{"formula": "(112̄0)-oriented BaPtTe surface", "sg": "P6₃/mmc", "case": "4.6 Å film", "xc": "DFT-PBEsol", "E_surf [J/m^2]": 0.5}
{"formula": "Hf3Ti2VN6", "sg": "P3m1", "xc": "DFT-r2SCAN", "density of states N(E) averaged over approximately EF ± 0.4 eV [states/eV per atom]": 0.449}
{"formula": "LaPdGeN", "sg": "P4/nmm", "xc": "DFT-PBEsol", "remark": "without LO-TO splitting", "ω_max(Γ) [cm-1]": 635}
{"formula": "Zr₄Rh₄In₃Ga", "sg": "Imm2", "xc": "PET-MAD-S 1.6 (machine-learned potential)", "vt (polycrystal) [km s⁻¹]": 1.718, "Debye temperature from elastic constants [K]": 219.3}
{"formula": "LiNb₄O₆", "sg": "Pmmm", "case": "neutral Li on the Nb site (LiNb) (site 3 of 3), 33-atom cell, from the pure elements", "xc": "PET-OMAD-S (machine-learned potential)", "formation energy E_f [eV]": 1.5}
{"formula": "Li2TiO3", "sg": "C2/c", "case": "(010) surface, 4.3 Å film", "xc": "WC", "remark": "doubtful: it includes the strain energy of another functional's geometry", "E_surf [J/m^2]": 2.4}
{"formula": "D019 WIr₃", "case": "substitutional Au impurity at the Ir site (AuIr), 1 in 18", "xc": "optB86b-vdW", "density of states N(E) averaged over approximately EF ± 0.4 eV [states/eV per atom]": 0.619}
{"formula": "La2Ir3CuP4", "sg": "C222", "case": "Mn substituting for Ir (4-fold site), 1 in 9", "xc": "r²SCAN+rVV10", "remark": "doubtful: it includes the strain energy of another functional's geometry", "energy of substitution [eV]": -0.2}
{"formula": "GeSi₄O₁₀", "sg": "F222", "case": "neutral missing O atom (VO) (site 1 of 3), 30-atom cell", "xc": "DFT-HSE06", "average outward movement of the atoms coordinating the defect site [Å]": -0.203, "maximum displacement of a host atom from its unrelaxed position [Å]": 0.313}
{"formula": "MnCo3Ga4", "sg": "P4/mmm", "case": "Ni substituting for Co (8-fold site), 1 in 12", "xc": "DFT-PBEsol", "density of states N(E) averaged over approximately EF ± 0.4 eV [states/eV per atom]": 0.545, "spin polarization near the Fermi level [%]": -6.98, "total spin moment ms of the cell [μ_B]": 9.556, "largest atomic spin magnetic moment [μ_B]": 2.399}
{"formula": "Hf₆PdGa₂", "sg": "P6̄2m", "xc": "DFT-r2SCAN", "unit cell dimension a [Å]": 7.834, "c-axis length [Å]": 3.349, "mass density [g/cc]": 12.28, "mean NN distance [Å]": 2.810, "shortest nearest-neighbor distance [Å]": 2.681}
{"formula": "Ta5Nb2MoC8", "sg": "C2/m", "xc": "DFT-PBEsol", "density of states N(E) averaged over approximately EF ± 0.4 eV [states/eV per atom]": 0.332}
{"formula": "CoRu3Ni2Ga6", "sg": "I4mm", "xc": "DFT-PBEsol", "cell volume per atom [Å³ per atom]": 13}
{"formula": "(100)-oriented Ti₂ZnAl₃ surface", "sg": "Cmmm", "case": "5.8 Å film", "xc": "HSE12s", "density of states N(E) averaged over approximately EF ± 0.2 eV [states/eV per atom]": 0.451}
{"formula": "PbGeI4", "sg": "C2/m", "xc": "rVV10", "isotropic shear modulus μ (Hill approximation) [GPa]": 8.06, "E_VRH [GPa]": 21.03, "Poisson's ratio (Hill)": 0.305}
{"formula": "(101)-oriented rutile tungsten(IV) oxide surface", "case": "4.7 Å film", "xc": "DFT-r2SCAN", "density of states N(E) averaged over approximately EF ± 0.2 eV [states/eV per atom]": 0.191}
{"formula": "Rb3TaSe2Po2", "sg": "Fmm2", "case": "(110) surface, 12.7 Å film", "xc": "DFT-HSE06", "E_vac − E_CBM [eV]": 2.9}
{"formula": "LiSn₃BiTe₅", "case": "thin film exposing the (112̄0) face, about 9 Å thick (on the ordered crystal's own axes)", "xc": "PBEsol+D3(BJ)", "calculated Eg (direct) [eV]": 0.601}
{"formula": "ZrTaN3", "sg": "Pnma", "case": "(001) surface, 12.0 Å film", "xc": "HISS+SOC", "calculated Eg (direct) [eV]": 1.472}
{"formula": "SnZnO₂", "sg": "P1̄", "case": "neutral Sn self-interstitial (Snᵢ), 32-atom cell, from the pure elements", "xc": "DFT (LDA)", "remark": "doubtful: it includes the strain energy of another functional's geometry", "formation energy E_f [eV]": 1.1}
{"formula": "AlB4P3As2", "sg": "R3m", "case": "Ge substituting for P (site 1 of 3), 1 in 12", "xc": "DFT-HSE06", "remark": "doubtful", "total spin moment ms of the cell [μ_B]": 0.000, "largest atomic spin magnetic moment [μ_B]": 0.000}
{"formula": "(110)-oriented IrPtSi surface", "sg": "F4̄3m", "case": "6.0 Å film", "xc": "DFT-PBEsol", "E_surf [J/m^2]": 2.4}
{"formula": "(110)-oriented PdAuIn₂ surface", "sg": "P4/mmm", "case": "9.4 Å film", "xc": "DFT-r2SCAN", "remark": "doubtful: the k-mesh, or the interpolation on it, may be too coarse", "vacuum work function [eV]": 4.4}
{"formula": "Ta₃Ti₂C₅", "sg": "R3̄m", "xc": "BEEF-vdW", "density of states N(E) averaged over approximately EF ± 0.4 eV [states/eV per atom]": 0.299}
{"formula": "MgPt2", "sg": "I41/amd", "case": "neutral Mg-on-Pt antisite (next to 4 Mg and 8 Pt), 24-atom cell", "xc": "DFT-r2SCAN", "density of states N(E) averaged over approximately EF ± 0.4 eV [states/eV per atom]": 0.397}
{"formula": "orthorhombic ZnSiN2", "sg": "Pna21", "case": "Sn substituting for Si, 1 in 8", "xc": "DFT (LDA)", "remark": "doubtful: it includes the strain energy of another functional's geometry", "energy of substitution [eV]": 4.2}
{"formula": "(110)-oriented FeIrCo₄ surface", "sg": "Pmmm", "case": "4.1 Å film", "xc": "DFT-HSE06", "remark": "not the ground state", "net spin moment [μ_B/atom]": 1.9}
{"formula": "In₄HgSe₃", "sg": "Pmn2₁", "xc": "DFT-PBEsol", "cell volume per atom [Å³ per atom]": 32}
{"formula": "VW2GeSi5", "sg": "Fmm2", "case": "(100) surface, 6.8 Å film", "xc": "PBEsol+DMFT", "max. long-lived d moment (PM state) [μ_B]": 1.505, "largest unscreened (instantaneous) d-shell local moment [μ_B]": 2.332}
{"formula": "BaGaSnSb₃", "sg": "P2₁/m", "xc": "MS2", "remark": "doubtful: it includes the strain energy of another functional's geometry", "formation energy from the elements [eV atom⁻¹]": -0.3}
{"formula": "Nb₃Ru", "sg": "Fm3̄m", "case": "substitutional Mo impurity at the Nb site (MoNb) (next to 8 Nb), 1 in 24", "xc": "DFT-PBEsol", "remark": "doubtful: the k-mesh, or the interpolation on it, may be too coarse", "density of states N(E) averaged over approximately EF ± 0.4 eV [states/eV per atom]": 0.571}
{"formula": "U₄Ir₄TlIn", "sg": "P4/m", "xc": "DFT-HSE06", "net spin moment [μ_B/atom]": 0.8}